DFT results

r2SCAN+rVV10//rev-vdW-DF2 gives atomic H coadsorbed with 7.1 preadsorbed SiCl per nm² on Mo(110) (1.12 nm² cell) (remark: the same calculation in rev-vdW-DF2 missed its lab check on clean surfaces) a formation energy with H₂(g) as the reference state of -0.33 eV and a change in E_ads with respect to the pristine surface (positive = less strongly bound) of 0.48 eV.
rev-vdW-DF2 gives HCO adsorbed on the MeCp-precovered Ir(111) surface (1.9 MeCp/nm²) (1.61 nm² cell) (remark: this method missed its lab check on clean surfaces) an energy of formation from CH₄(g), H₂O(g) and H₂(g) of 1.23 eV.
rev-vdW-DF2 gives cyclo[C(CH₂CH₂)CHCHCHCHCH]* on Ru(10-15) (remark: this method missed its lab check) a formation energy relative to CH₄(g) and H₂(g) of 5.09 eV.
HSE06 (relaxed in HSE06) predicts that O₂ as a molecular interstitial in a low-density model of amorphous InGaZnO₄ at 5.24 g/cm³ (at a site beside a void where it rests at charge 0 as a triplet O2 molecule, with O bonded to no metal, and O bonded to no metal, Fermi level at the conduction band minimum, against O2 gas) (remark: a learned potential made the glass; not checked against measurements, and a related check on crystals missed; without dispersion; one site in one model) has a defect formation energy E^f[X^q] for q = 0 of -0.02 eV.
r2SCAN+rVV10//rev-vdW-DF2 gives SiH₂F_ads on rhodium (111) (remark: the same calculation in rev-vdW-DF2 missed its lab check; some starts fell apart, so it may be short-lived; the slab's lower magnetic state isn't used) an energy of formation from HF(g), SiH₄(g) and H₂(g) of -2.43 eV.
r2SCAN+rVV10//rev-vdW-DF2 gives Al(CH₃)₂(ads) on θ-CuAl₂(001) (Al-term., 21.9 Cu/nm² preadsorbed) (1.46 nm² cell) (remark: the same calculation in rev-vdW-DF2 missed its lab check on clean surfaces; the surface itself rearranges; the layer rearranges into a lower form than its reference; an adsorbed state may be short-lived; the layer has a lower arrangement that the search missed; the layer is metastable) a formation energy (reference species: Al(s), CH₄(g), H₂(g)) of -0.34 eV and a change in E_ads with respect to the pristine surface (positive = less strongly bound) of -1.09 eV.
optB88-vdW//rev-vdW-DF2 predicts that SiHN(CH₃)₂ on a tetragonal MoSi₂(110) surface terminated by both Mo and Si atoms (remark: the same calculation in rev-vdW-DF2 missed its lab check) has a formation energy referenced to gas-phase CH₄, NH₃, SiH₄ and H₂ of 0.26 eV.
r2SCAN meta-GGA gives oxygen vacancy near the a-SiO₂/a-InGaZnO₄ interface (model 2) (3.4 Å into the amorphous InGaZnO4 from interface 2, at a site bonded to 1 Ga + 1 In + 1 Zn, Fermi level at the VBM of amorphous InGaZnO4, against O2 molecules) (remark: one site in one model; includes a wider rearrangement of the stack; a lower structure may be missing; not checked against measurements) an E^f (q = +2) of 1.48 eV.
HSE06 hybrid DFT gives N occupying the oxygen site in amorphous 10:1:1 In-Ga-Zn oxide (at an O site originally bonded to Ga at 1.84 Å, Ga at 1.86 Å, Zn at 1.94 Å, Fermi level at the conduction band minimum, against ½N2 and ½O2) (remark: a learned potential made the glass; not checked against measurements, and a related check on crystals missed; a single hole may be bound too weakly; one site in one model; includes a lasting rearrangement of the glass) a defect formation energy E^f[X^q] for q = 0 of 4.14 eV.
rev-vdW-DF2 predicts that CH3CHC adsorbed on Ru/Si-terminated CsCl-type RuSi(110) (remark: this method missed its lab check) has a formation energy relative to CH₄(g) and H₂(g) of 2.66 eV.
HSE06 hybrid DFT predicts that O vacancy in amorphous In–Ga–Zn–O with a cation ratio In:Ga:Zn of 1:2:1 (mean over sites, Fermi level at the conduction band minimum, against ½O2) (remark: a learned potential made the glass; not checked against measurements) has a defect formation energy E^f[X^q] for q = +2 of 3.98 eV and a defect formation energy E^f[X^q] for q = 0 of 3.60 eV.
HSE06 hybrid DFT gives substitutional F on the O site in amorphous In-Ga-O (In:Ga = 1:2) (at an O site originally bonded to Ga at 1.90 Å, Ga at 1.90 Å, Ga at 1.97 Å, In at 2.54 Å, Fermi level at the conduction band minimum, against ½F2 and ½O2) (remark: a learned potential made the glass; not checked against measurements; one site in one model) a defect formation energy E^f[X^q] for q = +1 of 0.06 eV.
r2SCAN meta-GGA gives a N₂_i molecule in a-In-Ga-Zn-O at an In:Ga:Zn atomic ratio of 5:1:6 (mean over sites beside voids, Fermi level at the conduction band minimum, against N2 gas) (remark: a learned potential made the glass; not checked against measurements; without dispersion) a defect formation energy E^f[X^q] for q = 0 of 1.07 eV.
rev-vdW-DF2 gives Mo(NH₂)(OH) on Mo/N-terminated β-Mo₂N(001) (remark: this method missed its lab check; the program warned about an electronic state) a formation energy relative to Mo(s), NH₃(g), H₂O(g) and H₂(g) of -1.56 eV.
rev-vdW-DF2 gives CH₃C(CH)(CH₃)NH₂_ads on cobalt (0001) (remark: this method missed its lab check) an energy of formation from CH₄(g), NH₃(g) and H₂(g) of 2.39 eV.
r2SCAN+rVV10//rev-vdW-DF2 gives cyclo[CH2CH2CHCHCH] adsorbed on Si-terminated HfSi(210) (axes b < c < a) (remark: the same calculation in rev-vdW-DF2 missed its lab check) a formation energy relative to CH₄(g) and H₂(g) of 5.20 eV.